An In atom (bonded to 4 O; 3.24 Å from the defect) at interstitial H (charge +1; as a hydroxyl; nearest metals Zn at 2.6 Å, In at 2.7 Å, In at 2.7 Å, In at 2.9 Å and Zn at 2.9 Å) in amorphous oxide with a metal composition of In:Ga:Zn = 5:1:6 was studied in r2SCAN (remark: not checked against measurements; a learned potential made the glass; without the cell's charged background, about 0.2 eV higher per unit of positive charge; with the core hole its sign may differ), where its ΔEB(In 1s, initial state) with respect to the pristine-film In average equals 0.15 eV and its defect-induced initial-state shift in the In 1s binding energy of the same atom equals 0.12 eV.
An In atom (with a share of the trapped electrons; neighbours O at 2.11, 2.13 and 2.18 Å; nearest metal In at 2.87 Å; 6.32 Å from the defect) at interstitial H (charge -1; as a hydroxyl; nearest metals Ga at 2.6 Å, In at 2.6 Å, Ga at 2.6 Å, In at 2.7 Å and Ga at 3.1 Å) in amorphous oxide with a metal composition of In:Ga:Zn = 2:2:1 was studied in r2SCAN (remark: not checked against measurements; a learned potential made the glass; it may ionize in a larger cell; metals trap two of the electrons, and in HSE06 such forms are almost never as stable as charge +1; without the cell's charged background, about 0.2 eV higher per unit of positive charge; with the core hole its sign may differ), where its ΔEB(In 1s, initial state) with respect to the pristine-film In average equals 0.03 eV and its defect-induced initial-state shift in the In 1s binding energy of the same atom equals -0.28 eV.
Within r2SCAN, an In atom (bonded to 6 O; 3.58 Å from the defect) at an O vacancy (charge 0; the missing O was bonded to 1 In, 1 Ga and 1 Zn; nearest metals Ga at 1.5 Å, Zn at 1.6 Å, In at 2.2 Å, Zn at 3.3 Å and Zn at 3.4 Å) in amorphous oxide with a metal composition of In:Ga:Zn = 2:1:2 (remark: not checked against measurements; a learned potential made the glass; with the core hole its sign may differ) is found to have a ΔEB(In 1s, initial state) with respect to the pristine-film In average of -0.11 eV and a defect-induced initial-state shift in the In 1s binding energy of the same atom of -0.08 eV.
An In atom (bonded to 5 O; to 6 O without the defect; 2.75 Å from the defect) at an O vacancy holding one H (charge -1; as H on metal; the missing O was bonded to 1 In and 3 Ga; nearest metals Ga at 2.0 Å, Ga at 2.2 Å, Ga at 2.5 Å, In at 2.5 Å and In at 2.9 Å) in non-crystalline InGaZnO4 was studied in r2SCAN (remark: not checked against measurements; a learned potential made the glass; metals trap two of the electrons, and in HSE06 such forms are almost never as stable as charge +1; without the cell's charged background, about 0.2 eV higher per unit of positive charge; with the core hole its sign may differ), where its ΔEB(In 1s, initial state) with respect to the pristine-film In average equals 0.17 eV and its defect-induced initial-state shift in the In 1s binding energy of the same atom equals 0.23 eV.
An In atom (bonded to 5 O; 3.57 Å from the defect) at an O vacancy holding one H (charge -1; as H on metal; the missing O was bonded to 2 Ga and 1 Zn; nearest metals Zn at 1.9 Å, Ga at 2.0 Å, Ga at 2.7 Å, Ga at 3.2 Å and In at 3.4 Å) in amorphous In-Ga-Zn oxide (In:Ga:Zn = 1:3:2) was studied in r2SCAN (remark: not checked against measurements; a learned potential made the glass; metals trap two of the electrons, and in HSE06 such forms are almost never as stable as charge +1; without the cell's charged background, about 0.2 eV higher per unit of positive charge; with the core hole its sign may differ), where its ΔEB(In 1s, initial state) with respect to the pristine-film In average equals -0.03 eV and its defect-induced initial-state shift in the In 1s binding energy of the same atom equals -0.13 eV.
Within r2SCAN, an In atom (bonded to 5 O; 2.98 Å from the defect) at interstitial H (charge -1; as a hydroxyl; nearest metals In at 2.4 Å, In at 2.7 Å, In at 2.7 Å, In at 2.8 Å and In at 3.0 Å) in amorphous In-Ga oxide (In:Ga = 1:2) (remark: not checked against measurements; a learned potential made the glass; it may ionize in a larger cell; metals trap two of the electrons, and in HSE06 such forms are almost never as stable as charge +1; includes a lasting rearrangement of the glass; without the cell's charged background, about 0.2 eV higher per unit of positive charge; with the core hole its sign may differ) is found to have a ΔEB(In 1s, initial state) with respect to the pristine-film In average of -0.07 eV and a defect-induced initial-state shift in the In 1s binding energy of the same atom of 0.07 eV.
An In atom (bonded to 6 O; 2.62 Å from the defect) at interstitial H (charge +1; as a hydroxyl; nearest metals Zn at 2.3 Å, Zn at 2.3 Å, Zn at 2.5 Å, Zn at 2.5 Å and In at 2.6 Å) in a-In-Zn-O (cation ratio In:Zn = 1:3) was studied in r2SCAN (remark: not checked against measurements; a learned potential made the glass; without the cell's charged background, about 0.2 eV higher per unit of positive charge; with the core hole its sign may differ), where its ΔEB(In 1s, initial state) with respect to the pristine-film In average equals 0.02 eV and its defect-induced initial-state shift in the In 1s binding energy of the same atom equals 0.13 eV.
An In atom (with a share of the trapped electrons; neighbours O at 2.08, 2.13, 2.20 and 2.24 Å; nearest metal Zn at 2.85 Å; 2.09 Å from the defect) at an O vacancy (charge 0; the missing O was bonded to 3 In; nearest metals In at 2.0 Å, In at 2.1 Å, In at 2.3 Å, In at 2.9 Å and Zn at 3.2 Å) in amorphous In-Ga-Zn oxide (In:Ga:Zn = 10:1:1) was studied in r2SCAN (remark: not checked against measurements; a learned potential made the glass; it may ionize in a larger cell; with the core hole its sign may differ), where its ΔEB(In 1s, initial state) with respect to the pristine-film In average equals 0.47 eV and its defect-induced initial-state shift in the In 1s binding energy of the same atom equals 0.33 eV.